DFT results

RbAgI<sub>2</sub>O<sub>6</sub> in Pm, on the lattice of RbKI2O6 by DFT (PBEsol) (remark: without LO-TO splitting) -> highest zone-center phonon frequency 758 cm-1